rev-vdW-DF2 gives AlH(CH$_{3}$)Cl* → AlH(CH$_{3}$)* + Cl* on the Al-terminated NiAl(100) surface (remark: this method missed its lab check) an intrinsic activation energy of the surface step, from the adsorbed reactant of 0.18 eV and an E$_{TS}$ relative to the gas-phase reactant of -2.35 eV.
RPBE//rev-vdW-DF2 predicts that dissociation of adsorbed O$_{2}$ into 2 adsorbed O atoms on Rh(211) at a Cl precoverage of 5.6 nm⁻² (1.07 nm² cell) (remark: an adsorbed state may be short-lived; the saddle is mainly another motion than the bond's breaking) has an intrinsic activation energy of the surface step, from the adsorbed reactant of 0.26 eV.
RPBE//rev-vdW-DF2 predicts that the reaction MoCp2Cl2* → Mo(cyclo[CCHCHCHCH])CpCl2* + H* on Mo(110) precovered with 14.3 Al per nm² (1.75 nm² cell) has an intrinsic activation energy of the surface step, from the adsorbed reactant of 0.90 eV and an E$_{TS}$ relative to the gas-phase reactant of 0.56 eV.
rev-vdW-DF2 gives the reaction Ir(MeCp)(chd)* → Ir(MeCp)* + chd* on Ir(111) precovered with 5.6 CO per nm² (1.61 nm² cell, chd: 1,3-cyclohexadiene) (remark: this method missed its lab check on clean surfaces' barriers; includes a transfer of charge that depends on the cell, and is probably overstated; DFT didn't follow the whole path) an intrinsic activation energy of the surface step, from the adsorbed reactant of 0.74 eV.
r2SCAN+rVV10//rev-vdW-DF2 gives the reaction RuH2(PF3)2* → RuH(PF3)2* + H* on Al/Ru-terminated RuAl(110) (remark: the same calculation in rev-vdW-DF2 missed its lab check; a bond is so stretched that an adsorbate may be little more than its pieces; a ligand is bound by another atom than usual; the slab's lower magnetic state isn't used) an intrinsic activation energy of the surface step, from the adsorbed reactant of 0.22 eV.
RPBE//rev-vdW-DF2 predicts that the reaction Ru(Me-amd)2(CO)2* → Ru(CH3NC(CH3)NCH2)(Me-amd)(CO)2* + H* on Ru(0001) precovered with 23.9 B per nm² (1.59 nm² cell, Me-amd: N,N'-dimethylacetamidinate) (remark: the surface itself rearranges; the saddle has no imaginary mode on a rigid slab; the search may have missed a lower arrangement of the layer) has an intrinsic activation energy of the surface step, from the adsorbed reactant of 1.00 eV.